Relaxed structures from a DFT study of H2 adsorbed on Ir(111) precovered with 5.8 N per nm²

They can include metastable forms and reference structures, such as a clean host or a free molecule. Learned potentials proposed many of the starting structures, and made any amorphous part.

A slab (H2Ir96N6), relaxed in rev-vdW-DF2 with the first 64 atoms held:
104
Lattice="10.9144 0 0 -5.4572 9.4522 0 0 0 30" pbc="T T F"
Ir 1.364 0.788 6
Ir 4.093 0.788 6
Ir 6.822 0.788 6
Ir 9.55 0.788 6
Ir 0 3.151 6
Ir 2.729 3.151 6
Ir 5.457 3.151 6
Ir 8.186 3.151 6
Ir -1.364 5.514 6
Ir 1.364 5.514 6
Ir 4.093 5.514 6
Ir 6.822 5.514 6
Ir -2.729 7.877 6
Ir 0 7.877 6
Ir 2.729 7.877 6
Ir 5.457 7.877 6
Ir 0 0 8.228
Ir 2.729 0 8.228
Ir 5.457 0 8.228
Ir 8.186 0 8.228
Ir -1.364 2.363 8.228
Ir 1.364 2.363 8.228
Ir 4.093 2.363 8.228
Ir 6.822 2.363 8.228
Ir -2.729 4.726 8.228
Ir 0 4.726 8.228
Ir 2.729 4.726 8.228
Ir 5.457 4.726 8.228
Ir -4.093 7.089 8.228
Ir -1.364 7.089 8.228
Ir 1.364 7.089 8.228
Ir 4.093 7.089 8.228
Ir 0 1.575 10.456
Ir 2.729 1.575 10.456
Ir 5.457 1.575 10.456
Ir 8.186 1.575 10.456
Ir -1.364 3.938 10.456
Ir 1.364 3.938 10.456
Ir 4.093 3.938 10.456
Ir 6.822 3.938 10.456
Ir -2.729 6.301 10.456
Ir 0 6.301 10.456
Ir 2.729 6.301 10.456
Ir 5.457 6.301 10.456
Ir -4.093 8.665 10.456
Ir -1.364 8.665 10.456
Ir 1.364 8.665 10.456
Ir 4.093 8.665 10.456
Ir 1.364 0.788 12.684
Ir 4.093 0.788 12.684
Ir 6.822 0.788 12.684
Ir 9.55 0.788 12.684
Ir 0 3.151 12.684
Ir 2.729 3.151 12.684
Ir 5.457 3.151 12.684
Ir 8.186 3.151 12.684
Ir -1.364 5.514 12.684
Ir 1.364 5.514 12.684
Ir 4.093 5.514 12.684
Ir 6.822 5.514 12.684
Ir -2.729 7.877 12.684
Ir 0 7.877 12.684
Ir 2.729 7.877 12.684
Ir 5.457 7.877 12.684
Ir 1.363 2.362 14.839
Ir 5.465 4.728 14.843
Ir 0.003 9.446 14.84
Ir 0.005 0.008 14.925
Ir -1.359 2.366 14.852
Ir 4.098 2.361 14.912
Ir 6.827 2.356 14.914
Ir 0.004 4.712 14.913
Ir 2.735 4.729 14.911
Ir 8.181 4.73 14.91
Ir -4.089 7.082 14.858
Ir -1.352 7.092 14.913
Ir 1.361 7.089 14.852
Ir 4.099 7.081 14.918
Ir 2.725 9.445 14.93
Ir -2.729 9.45 14.907
Ir 2.748 1.567 17.137
Ir 5.466 1.573 17.145
Ir 8.184 1.569 17.142
Ir 1.403 3.939 17.14
Ir 4.096 3.922 17.142
Ir 6.822 3.903 17.141
Ir 2.746 6.285 17.142
Ir -4.067 8.679 17.141
Ir -1.37 8.678 17.143
Ir 4.11 8.653 17.066
Ir -1.394 3.989 17.164
Ir -0.014 6.234 17.163
Ir -2.651 6.307 17.17
Ir -0.002 1.524 17.259
Ir 5.437 6.324 17.259
Ir 1.42 8.673 17.256
N 5.38 0.033 18.33
N 1.456 2.41 18.321
N 9.459 2.429 18.324
N 5.47 4.623 18.322
N 1.366 6.964 18.327
N -3.981 7.141 18.321
H -0.082 4.291 20.75
H 0.165 5 20.79

A slab (H2Ir96N6), relaxed in rev-vdW-DF2 with the first 64 atoms held:
104
Lattice="10.9144 0 0 -5.4572 9.4522 0 0 0 30" pbc="T T F"
Ir 1.364 0.788 6
Ir 4.093 0.788 6
Ir 6.822 0.788 6
Ir 9.55 0.788 6
Ir 0 3.151 6
Ir 2.729 3.151 6
Ir 5.457 3.151 6
Ir 8.186 3.151 6
Ir -1.364 5.514 6
Ir 1.364 5.514 6
Ir 4.093 5.514 6
Ir 6.822 5.514 6
Ir -2.729 7.877 6
Ir 0 7.877 6
Ir 2.729 7.877 6
Ir 5.457 7.877 6
Ir 0 0 8.228
Ir 2.729 0 8.228
Ir 5.457 0 8.228
Ir 8.186 0 8.228
Ir -1.364 2.363 8.228
Ir 1.364 2.363 8.228
Ir 4.093 2.363 8.228
Ir 6.822 2.363 8.228
Ir -2.729 4.726 8.228
Ir 0 4.726 8.228
Ir 2.729 4.726 8.228
Ir 5.457 4.726 8.228
Ir -4.093 7.089 8.228
Ir -1.364 7.089 8.228
Ir 1.364 7.089 8.228
Ir 4.093 7.089 8.228
Ir 0 1.575 10.456
Ir 2.729 1.575 10.456
Ir 5.457 1.575 10.456
Ir 8.186 1.575 10.456
Ir -1.364 3.938 10.456
Ir 1.364 3.938 10.456
Ir 4.093 3.938 10.456
Ir 6.822 3.938 10.456
Ir -2.729 6.301 10.456
Ir 0 6.301 10.456
Ir 2.729 6.301 10.456
Ir 5.457 6.301 10.456
Ir -4.093 8.665 10.456
Ir -1.364 8.665 10.456
Ir 1.364 8.665 10.456
Ir 4.093 8.665 10.456
Ir 1.364 0.788 12.684
Ir 4.093 0.788 12.684
Ir 6.822 0.788 12.684
Ir 9.55 0.788 12.684
Ir 0 3.151 12.684
Ir 2.729 3.151 12.684
Ir 5.457 3.151 12.684
Ir 8.186 3.151 12.684
Ir -1.364 5.514 12.684
Ir 1.364 5.514 12.684
Ir 4.093 5.514 12.684
Ir 6.822 5.514 12.684
Ir -2.729 7.877 12.684
Ir 0 7.877 12.684
Ir 2.729 7.877 12.684
Ir 5.457 7.877 12.684
Ir 5.451 4.719 14.847
Ir 1.366 7.096 14.848
Ir 0.006 9.449 14.85
Ir 0.001 0 14.852
Ir 2.735 -0.001 14.891
Ir 1.351 2.349 14.893
Ir 4.099 2.357 14.912
Ir 6.82 2.363 14.907
Ir 9.549 2.358 14.854
Ir 0.01 4.72 14.902
Ir 2.728 4.73 14.905
Ir 8.184 4.722 14.908
Ir -1.343 7.098 14.88
Ir 4.093 7.086 14.902
Ir 6.823 7.083 14.909
Ir 2.733 9.45 14.951
Ir 5.495 1.558 17.145
Ir 8.167 1.606 17.139
Ir 6.832 3.932 17.14
Ir -2.652 6.333 17.072
Ir 2.747 6.326 17.141
Ir 5.475 6.306 17.139
Ir 4.125 8.611 17.146
Ir -0.001 1.567 17.22
Ir 2.72 1.589 17.168
Ir 1.404 3.897 17.168
Ir -1.363 4.002 17.155
Ir -0.013 6.237 17.158
Ir -4.025 8.621 17.153
Ir -1.412 8.66 17.159
Ir 1.41 8.679 17.235
Ir 4.081 3.921 17.295
N 5.359 0.03 18.322
N 9.471 2.433 18.308
N 5.553 4.78 18.323
N 1.356 6.97 18.318
N 5.491 9.339 18.31
N 2.672 3.086 18.426
H -3.376 5.92 20.45
H -2.689 6.223 20.494

A slab (H2Ir96N6), relaxed in rev-vdW-DF2 with the first 64 atoms held:
104
Lattice="10.9144 0 0 -5.4572 9.4522 0 0 0 30" pbc="T T F"
Ir 1.364 0.788 6
Ir 4.093 0.788 6
Ir 6.822 0.788 6
Ir 9.55 0.788 6
Ir 0 3.151 6
Ir 2.729 3.151 6
Ir 5.457 3.151 6
Ir 8.186 3.151 6
Ir -1.364 5.514 6
Ir 1.364 5.514 6
Ir 4.093 5.514 6
Ir 6.822 5.514 6
Ir -2.729 7.877 6
Ir 0 7.877 6
Ir 2.729 7.877 6
Ir 5.457 7.877 6
Ir 0 0 8.228
Ir 2.729 0 8.228
Ir 5.457 0 8.228
Ir 8.186 0 8.228
Ir -1.364 2.363 8.228
Ir 1.364 2.363 8.228
Ir 4.093 2.363 8.228
Ir 6.822 2.363 8.228
Ir -2.729 4.726 8.228
Ir 0 4.726 8.228
Ir 2.729 4.726 8.228
Ir 5.457 4.726 8.228
Ir -4.093 7.089 8.228
Ir -1.364 7.089 8.228
Ir 1.364 7.089 8.228
Ir 4.093 7.089 8.228
Ir 0 1.575 10.456
Ir 2.729 1.575 10.456
Ir 5.457 1.575 10.456
Ir 8.186 1.575 10.456
Ir -1.364 3.938 10.456
Ir 1.364 3.938 10.456
Ir 4.093 3.938 10.456
Ir 6.822 3.938 10.456
Ir -2.729 6.301 10.456
Ir 0 6.301 10.456
Ir 2.729 6.301 10.456
Ir 5.457 6.301 10.456
Ir -4.093 8.665 10.456
Ir -1.364 8.665 10.456
Ir 1.364 8.665 10.456
Ir 4.093 8.665 10.456
Ir 1.364 0.788 12.684
Ir 4.093 0.788 12.684
Ir 6.822 0.788 12.684
Ir 9.55 0.788 12.684
Ir 0 3.151 12.684
Ir 2.729 3.151 12.684
Ir 5.457 3.151 12.684
Ir 8.186 3.151 12.684
Ir -1.364 5.514 12.684
Ir 1.364 5.514 12.684
Ir 4.093 5.514 12.684
Ir 6.822 5.514 12.684
Ir -2.729 7.877 12.684
Ir 0 7.877 12.684
Ir 2.729 7.877 12.684
Ir 5.457 7.877 12.684
Ir 9.552 2.356 14.843
Ir 2.735 4.727 14.84
Ir -1.365 7.091 14.839
Ir 8.194 0 14.858
Ir 10.909 0.002 14.911
Ir 1.373 2.362 14.914
Ir 4.097 2.37 14.93
Ir 6.832 2.362 14.918
Ir 0.005 4.723 14.912
Ir 5.456 4.729 14.852
Ir 8.187 4.72 14.91
Ir -4.08 7.093 14.914
Ir 1.366 7.09 14.907
Ir 4.097 7.077 14.914
Ir -2.728 9.446 14.852
Ir -0.004 9.443 14.925
Ir 0.031 1.593 17.141
Ir 2.733 1.581 17.141
Ir 5.476 1.566 17.067
Ir -1.348 3.944 17.142
Ir 1.371 3.932 17.145
Ir 6.845 3.931 17.141
Ir -2.71 6.267 17.142
Ir 0.017 6.289 17.137
Ir 2.714 6.3 17.143
Ir 1.364 8.634 17.14
Ir 5.509 6.347 17.165
Ir 4.126 8.594 17.171
Ir -4.152 8.665 17.166
Ir 8.158 1.582 17.256
Ir 4.113 3.887 17.253
Ir -1.321 8.691 17.256
N 2.629 0.047 18.324
N -1.269 2.404 18.323
N 2.661 4.776 18.331
N 5.566 4.784 18.326
N -1.358 6.986 18.321
N 2.737 9.331 18.321
H 5.909 1.466 20.303
H 5.175 1.634 20.319

A slab (H2Ir96N6), relaxed in rev-vdW-DF2 with the first 64 atoms held:
104
Lattice="10.9144 0 0 -5.4572 9.4522 0 0 0 30" pbc="T T F"
Ir 1.364 0.788 6
Ir 4.093 0.788 6
Ir 6.822 0.788 6
Ir 9.55 0.788 6
Ir 0 3.151 6
Ir 2.729 3.151 6
Ir 5.457 3.151 6
Ir 8.186 3.151 6
Ir -1.364 5.514 6
Ir 1.364 5.514 6
Ir 4.093 5.514 6
Ir 6.822 5.514 6
Ir -2.729 7.877 6
Ir 0 7.877 6
Ir 2.729 7.877 6
Ir 5.457 7.877 6
Ir 0 0 8.228
Ir 2.729 0 8.228
Ir 5.457 0 8.228
Ir 8.186 0 8.228
Ir -1.364 2.363 8.228
Ir 1.364 2.363 8.228
Ir 4.093 2.363 8.228
Ir 6.822 2.363 8.228
Ir -2.729 4.726 8.228
Ir 0 4.726 8.228
Ir 2.729 4.726 8.228
Ir 5.457 4.726 8.228
Ir -4.093 7.089 8.228
Ir -1.364 7.089 8.228
Ir 1.364 7.089 8.228
Ir 4.093 7.089 8.228
Ir 0 1.575 10.456
Ir 2.729 1.575 10.456
Ir 5.457 1.575 10.456
Ir 8.186 1.575 10.456
Ir -1.364 3.938 10.456
Ir 1.364 3.938 10.456
Ir 4.093 3.938 10.456
Ir 6.822 3.938 10.456
Ir -2.729 6.301 10.456
Ir 0 6.301 10.456
Ir 2.729 6.301 10.456
Ir 5.457 6.301 10.456
Ir -4.093 8.665 10.456
Ir -1.364 8.665 10.456
Ir 1.364 8.665 10.456
Ir 4.093 8.665 10.456
Ir 1.364 0.788 12.684
Ir 4.093 0.788 12.684
Ir 6.822 0.788 12.684
Ir 9.55 0.788 12.684
Ir 0 3.151 12.684
Ir 2.729 3.151 12.684
Ir 5.457 3.151 12.684
Ir 8.186 3.151 12.684
Ir -1.364 5.514 12.684
Ir 1.364 5.514 12.684
Ir 4.093 5.514 12.684
Ir 6.822 5.514 12.684
Ir -2.729 7.877 12.684
Ir 0 7.877 12.684
Ir 2.729 7.877 12.684
Ir 5.457 7.877 12.684
Ir 1.366 2.355 14.843
Ir 5.464 4.727 14.84
Ir 1.364 7.091 14.839
Ir 0.008 0.001 14.858
Ir 2.724 0.002 14.91
Ir -1.354 2.362 14.918
Ir 4.102 2.362 14.914
Ir 6.826 2.37 14.93
Ir -2.73 4.729 14.852
Ir 0.001 4.719 14.91
Ir 2.734 4.723 14.912
Ir -1.351 7.093 14.913
Ir 4.094 7.09 14.907
Ir 6.826 7.077 14.913
Ir 0 9.446 14.852
Ir 2.725 9.443 14.925
Ir 2.76 1.593 17.141
Ir 5.462 1.58 17.142
Ir 8.204 1.566 17.066
Ir -1.341 3.931 17.142
Ir 1.38 3.944 17.142
Ir 4.1 3.932 17.145
Ir 0.019 6.267 17.14
Ir 2.746 6.289 17.137
Ir 5.443 6.3 17.143
Ir 4.093 8.635 17.141
Ir -2.677 6.347 17.163
Ir -4.059 8.594 17.17
Ir -1.423 8.664 17.165
Ir -0.03 1.582 17.259
Ir 6.842 3.885 17.256
Ir 1.408 8.692 17.259
N 5.355 0.047 18.324
N 1.46 2.404 18.322
N -2.62 4.787 18.327
N 5.39 4.776 18.33
N 1.37 6.986 18.321
N 5.468 9.329 18.321
H -1.367 6.248 20.713
H -0.78 6.709 20.796

A slab (H2Ir96N6), relaxed in rev-vdW-DF2 with the first 64 atoms held:
104
Lattice="10.9144 0 0 -5.4572 9.4522 0 0 0 30" pbc="T T F"
Ir 1.364 0.788 6
Ir 4.093 0.788 6
Ir 6.822 0.788 6
Ir 9.55 0.788 6
Ir 0 3.151 6
Ir 2.729 3.151 6
Ir 5.457 3.151 6
Ir 8.186 3.151 6
Ir -1.364 5.514 6
Ir 1.364 5.514 6
Ir 4.093 5.514 6
Ir 6.822 5.514 6
Ir -2.729 7.877 6
Ir 0 7.877 6
Ir 2.729 7.877 6
Ir 5.457 7.877 6
Ir 0 0 8.228
Ir 2.729 0 8.228
Ir 5.457 0 8.228
Ir 8.186 0 8.228
Ir -1.364 2.363 8.228
Ir 1.364 2.363 8.228
Ir 4.093 2.363 8.228
Ir 6.822 2.363 8.228
Ir -2.729 4.726 8.228
Ir 0 4.726 8.228
Ir 2.729 4.726 8.228
Ir 5.457 4.726 8.228
Ir -4.093 7.089 8.228
Ir -1.364 7.089 8.228
Ir 1.364 7.089 8.228
Ir 4.093 7.089 8.228
Ir 0 1.575 10.456
Ir 2.729 1.575 10.456
Ir 5.457 1.575 10.456
Ir 8.186 1.575 10.456
Ir -1.364 3.938 10.456
Ir 1.364 3.938 10.456
Ir 4.093 3.938 10.456
Ir 6.822 3.938 10.456
Ir -2.729 6.301 10.456
Ir 0 6.301 10.456
Ir 2.729 6.301 10.456
Ir 5.457 6.301 10.456
Ir -4.093 8.665 10.456
Ir -1.364 8.665 10.456
Ir 1.364 8.665 10.456
Ir 4.093 8.665 10.456
Ir 1.364 0.788 12.684
Ir 4.093 0.788 12.684
Ir 6.822 0.788 12.684
Ir 9.55 0.788 12.684
Ir 0 3.151 12.684
Ir 2.729 3.151 12.684
Ir 5.457 3.151 12.684
Ir 8.186 3.151 12.684
Ir -1.364 5.514 12.684
Ir 1.364 5.514 12.684
Ir 4.093 5.514 12.684
Ir 6.822 5.514 12.684
Ir -2.729 7.877 12.684
Ir 0 7.877 12.684
Ir 2.729 7.877 12.684
Ir 5.457 7.877 12.684
Ir 2.735 0.001 14.84
Ir -1.365 2.365 14.839
Ir 4.095 7.082 14.843
Ir 5.456 0.003 14.852
Ir 1.366 2.364 14.907
Ir 4.097 2.351 14.914
Ir 6.835 2.367 14.914
Ir -0.004 4.717 14.925
Ir 2.737 4.726 14.858
Ir 5.452 4.728 14.911
Ir 8.186 4.72 14.852
Ir -4.084 7.088 14.913
Ir -1.36 7.096 14.93
Ir 1.375 7.088 14.918
Ir -5.452 9.449 14.912
Ir 2.73 9.445 14.91
Ir 8.205 1.541 17.142
Ir 0.017 1.563 17.137
Ir 2.714 1.574 17.143
Ir 1.364 3.908 17.141
Ir -2.724 6.306 17.141
Ir 0.018 6.292 17.067
Ir 5.488 6.319 17.141
Ir -4.087 8.658 17.145
Ir 1.388 8.657 17.141
Ir 4.109 8.67 17.142
Ir 5.509 1.621 17.165
Ir 4.126 3.868 17.171
Ir 6.763 3.939 17.166
Ir -1.321 3.964 17.256
Ir 2.7 6.308 17.257
Ir -1.345 8.613 17.253
N 2.661 0.05 18.33
N 5.565 0.057 18.327
N 9.556 2.26 18.321
N 2.738 4.604 18.321
N 8.086 4.773 18.324
N 4.189 7.13 18.323
H -0.303 6.005 20.276
H 0.201 6.56 20.346

A slab (H2Ir96N6), relaxed in rev-vdW-DF2 with the first 64 atoms held:
104
Lattice="10.9144 0 0 -5.4572 9.4522 0 0 0 30" pbc="T T F"
Ir 1.364 0.788 6
Ir 4.093 0.788 6
Ir 6.822 0.788 6
Ir 9.55 0.788 6
Ir 0 3.151 6
Ir 2.729 3.151 6
Ir 5.457 3.151 6
Ir 8.186 3.151 6
Ir -1.364 5.514 6
Ir 1.364 5.514 6
Ir 4.093 5.514 6
Ir 6.822 5.514 6
Ir -2.729 7.877 6
Ir 0 7.877 6
Ir 2.729 7.877 6
Ir 5.457 7.877 6
Ir 0 0 8.228
Ir 2.729 0 8.228
Ir 5.457 0 8.228
Ir 8.186 0 8.228
Ir -1.364 2.363 8.228
Ir 1.364 2.363 8.228
Ir 4.093 2.363 8.228
Ir 6.822 2.363 8.228
Ir -2.729 4.726 8.228
Ir 0 4.726 8.228
Ir 2.729 4.726 8.228
Ir 5.457 4.726 8.228
Ir -4.093 7.089 8.228
Ir -1.364 7.089 8.228
Ir 1.364 7.089 8.228
Ir 4.093 7.089 8.228
Ir 0 1.575 10.456
Ir 2.729 1.575 10.456
Ir 5.457 1.575 10.456
Ir 8.186 1.575 10.456
Ir -1.364 3.938 10.456
Ir 1.364 3.938 10.456
Ir 4.093 3.938 10.456
Ir 6.822 3.938 10.456
Ir -2.729 6.301 10.456
Ir 0 6.301 10.456
Ir 2.729 6.301 10.456
Ir 5.457 6.301 10.456
Ir -4.093 8.665 10.456
Ir -1.364 8.665 10.456
Ir 1.364 8.665 10.456
Ir 4.093 8.665 10.456
Ir 1.364 0.788 12.684
Ir 4.093 0.788 12.684
Ir 6.822 0.788 12.684
Ir 9.55 0.788 12.684
Ir 0 3.151 12.684
Ir 2.729 3.151 12.684
Ir 5.457 3.151 12.684
Ir 8.186 3.151 12.684
Ir -1.364 5.514 12.684
Ir 1.364 5.514 12.684
Ir 4.093 5.514 12.684
Ir 6.822 5.514 12.684
Ir -2.729 7.877 12.684
Ir 0 7.877 12.684
Ir 2.729 7.877 12.684
Ir 5.457 7.877 12.684
Ir 2.735 0.001 14.84
Ir -1.365 2.365 14.839
Ir 4.095 7.082 14.843
Ir 5.456 0.003 14.852
Ir 1.366 2.364 14.907
Ir 4.097 2.351 14.914
Ir 6.835 2.367 14.914
Ir -0.004 4.717 14.925
Ir 2.737 4.726 14.858
Ir 5.452 4.728 14.911
Ir 8.186 4.72 14.852
Ir -4.084 7.088 14.913
Ir -1.36 7.096 14.93
Ir 1.375 7.088 14.918
Ir -5.452 9.449 14.912
Ir 2.73 9.445 14.91
Ir 8.205 1.541 17.142
Ir 0.017 1.563 17.137
Ir 2.714 1.574 17.143
Ir 1.364 3.908 17.14
Ir -2.724 6.307 17.141
Ir 0.018 6.292 17.067
Ir 5.488 6.319 17.141
Ir -4.087 8.658 17.145
Ir 1.388 8.657 17.142
Ir 4.109 8.67 17.142
Ir 5.509 1.621 17.165
Ir 4.126 3.868 17.171
Ir 6.763 3.939 17.166
Ir -1.321 3.964 17.256
Ir 2.7 6.308 17.257
Ir -1.345 8.613 17.252
N 2.661 0.05 18.33
N 5.565 0.057 18.327
N 9.556 2.26 18.322
N 2.738 4.604 18.321
N 8.086 4.773 18.324
N 4.189 7.13 18.323
H -0.247 5.948 20.301
H 0.109 6.612 20.298
